Calculated properties

Formula	Symmetry	System	Theory	Remark	Result
Si$_2$CGe	R3m	-	LDA	-	density of states within about 0.4 eV of the Fermi level 0.183 states/eV per atom
HfMoP	P$\bar{6}$2m	-	PBEsol	-	volume 15.3 Å³/atom
HfWO4	Cmmm	(010) surface, 10.5 Å film	PBE	-	work function 3.36 eV
TiTaGeSi$_3$	C2	(100) surface, 6.3 Å thick layer	PBEsol	-	work function 4.38 eV
Sc$_2$Sb$_2$Se$_3$Te$_3$	Pm	-	PBE	-	formation energy -0.80 eV/atom
Al3PAs2	P3m1	-	PBEsol0	-	calculated widest gap near the Fermi level 2.705 eV; calculated gap between filled and empty levels 2.705 eV
nevskite (bismuth monoselenide)	P$\bar{3}$m1	neutral Se antisite on the Bi site (site 3 of 3), 36-atom simulation cell	SCAN	doubtful	net spin moment of the cell 0.000 μB; largest spin moment on one atom 0.000 μB
MoGeSi	I4mm	-	PBE	doubtful: it includes the strain energy of another functional's geometry	formation energy -0.28 eV/atom
LiAl$_3$	I4/mmm	(100) surface, 6.1 Å thick layer	PBE	-	surface energy 0.90 J/m2
IrNiSi2	Pmn21	(100) surface, 5.2 Å film	PET-OMat-S (machine-learned potential)	-	surface energy 1.84 J/m2
HfZrSi$_2$O$_8$	I$\bar{4}$m2	neutral Si-site vacancy (site 2 of 2), 36-atom simulation cell	PBE	-	net spin moment of the cell 4 μB; largest spin moment on one atom 0.699 μB
HfPdSi	Pnma	(001) surface, 7.6 Å thick layer	PBE	-	surface energy 2.30 J/m2